According to rigid-ion Morse (force field), the (100) Zn4MgO5 surface (C2/m) (17.4 Å thick film) has a surface formation energy of 2.73 J m⁻².
According to PBEsol, a sheet of SnZrS2Te2 (remark: doubtful) has a work function φ of 5.38 eV.
At the PBE level, PtNiCo2Nb2Si4 (C222) (remark: doubtful: it includes the strain energy of another functional's geometry) shows a mixing energy relative to NbCoNiSi2 and NbCoPtSi2 in the I-4m2 structure of -3.384 meV atom⁻¹.
At the HSE06@PBE level, InGa3Se3S (P3m1) shows a calculated max. energy gap near E_F of 1.410 eV and a calculated gap between the highest occupied and lowest unoccupied levels of 1.410 eV.
According to MACE-MPA-0+D3(BJ) (machine-learned potential), ZnMgSiO4 (I2_12_12_1) has a mean atomic volume of 11.5 Å³ per atom.
At the PBEsol level, the (100) surface of HfTiSi2 (Pmn21) (7.4 Å film) shows a work function φ of 3.84 eV.
At the optB88-vdW level, the (11-20) PbGaIr2 surface (P-6m2) (7.9 Å thick film) shows a calculated bandgap energy of 0.00 eV.
At the PBEsol level, the (11-20) LuKF4 surface (R-3m) (5.9 Å thick film) shows a mean NN distance of 2.193 Å, a slab thickness between the outermost nuclei of 5.667 Å and a minimum distance between any two atoms of 2.055 Å.
According to PBEsol, SbVO4 (I-4m2) (remark: not the ground state) has a net magnetic moment μ of 0.31 μ_B/atom.
At the PBEsol+D3(BJ) level, the (001) NaCl-type LiH surface (10.1 Å thick film) shows an electron affinity χ of 1.58 eV.
According to GFN1-xTB (tight binding), SiSn (Fm-3m) has a G_H of 27.07 GPa, an E_Hill of 74.36 GPa, a second-order elastic constant C11 of 272.5 GPa, a second-order elastic constant C12 of 10.57 GPa, a second-order elastic constant C44 of 0.78 GPa and a Poisson's ratio (Hill) of 0.373.
At the PBE+D3(BJ) level, Sn3S2Se4 (Cm) (remark: doubtful) shows a CBM effective mass of 0.30 m_e.
At the PBE level, the (100) Pb3SnSe2Te2 surface (C2/m) (7.2 Å thick film) (remark: doubtful: it includes the strain energy of another functional's geometry) shows a surface formation energy of 0.32 J m⁻².
At the PBEsol level, InAl5As3P3 (P1) shows a mean interatomic distance between arsenic and its 4 nearest neighbouring atoms of 2.480 Å.
According to SevenNet-l3i5 (machine-learned potential), a neutral O interstitial in α′-Ag3In (Pm-3m) (32-atom cell, In-rich) has a ΔE_f of -0.49 eV.
At the r2SCAN level, a (100) film of CuAl2 (ca. 13 Å thick) shows a work function φ of 4.29 eV.